First-principles data

Q: What does r2SCAN+D3(BJ) give for S2 Se4 V2 W1 (No. 8)?
A: The volumetric mass density is 6.359 g/cm3, the mean nearest-neighbor separation is 2.432 Å, the lattice parameter a is 15.67 Å, the b-axis length is 3.263 Å, the cell length c is 7.304 Å and the angle β between the conventional lattice vectors a and c is 111.4 °.

Task: estimate the PET-OMat-S (machine-learned potential) result for Al2 As1 Ga3 Sb4 (No. 44) (+1.5% uniaxial strain along [010]).
Answer: volume per atom 29.0 A^3/atom

Q: What does rigid-ion Morse (force field) give for Ni2GeO4 (Fd-3m) (-2% biaxial strain in the (001) plane)?
A: The strain energy E$_{s}$ is 7.612 meV per atom and the average in-plane stress (σ$_{xx}$ + σ$_{yy}$)/2 (tensile > 0) is -6.247 GPa.

Q: What does DFT-r2SCAN give for Au1 Ga2 La1 (No. 166) (+1.5% biaxial strain in the (0001) plane)?
A: The lowest optical phonon frequency at Γ (imaginary shown as negative) is 70.61 cm⁻¹.

Task: estimate the SevenNet-0 (machine-learned potential) result for Ca1 S2 Sn1 (No. 123) (-3% biaxial strain in the (001) plane).
Answer: strain energy E$_{s}$ 15.80 meV per atom and average in-plane stress (σ$_{xx}$ + σ$_{yy}$)/2 (tensile > 0) -3.760 GPa

Task: estimate the DFT-r2SCAN result for Al2 Ni1 Rh1 (No. 156).
Answer: product of resistivity and electron mean free path in the ab plane 7.732 10⁻¹⁶ Ω m² and product of resistivity and electron mean free path along the c direction 20.01 10⁻¹⁶ Ω m²

Task: estimate the DFT-PBEsol result for Ge1 O8 Si1 Sn2 (No. 65).
Answer: lowest optical phonon frequency at Γ (imaginary shown as negative) 119.7 cm⁻¹, average ε$_{∞}$ 4.413, lattice thermal conductivity (κ$_{xx}$ + κ$_{yy}$ + κ$_{zz}$)/3 at 300 K 25.08 W/(m·K), Tr(κ$_{L}$)/3 at 300 K with zero isotopic mass variance 25.92 W/(m·K) and orientationally averaged refractive index in the long-wavelength limit 2.101

Q: What does PET-MAD-S 1.6 (machine-learned potential) give for BaAgGa3 (I-4m2)?
A: The B$_{0}$ is 50 GPa.

Task: estimate the DFT (LDA) result for F6 He2 Sr1 Ti1 (No. 225) (on the lattice of CaHe2TiF6).
Answer: lowest optical phonon frequency at Γ (imaginary shown as negative) -114.1 cm⁻¹, average ε$_{∞}$ 2.255, orientationally averaged refractive index in the long-wavelength limit 1.502 and birefringence n$_{∥}$ − n$_{⊥}$ relative to the optic axis 0.000

Task: estimate the HISS result for K1 Sc1 Se2 (No. 166) (on the lattice of KScS2).
Answer: calculated minimum direct band gap 3.607 eV

Task: estimate the DFT-r2SCAN result for Al2 In1 P3 (No. 119) (at 6 GPa).
Answer: lattice parameter a 3.885 Å, cell length c 16.48 Å, volumetric mass density 3.494 g/cm3, mean nearest-neighbor separation 2.354 Å, minimum distance from P to its nearest neighbors 2.326 Å and d$_{max}$ from P to its first coordination shell 2.477 Å

Q: What does DFT-HSE06 give for GeSi3C6 (Cm) (at 15 GPa)?
A: The calculated band gap E$_{g}$ is 0.00 eV.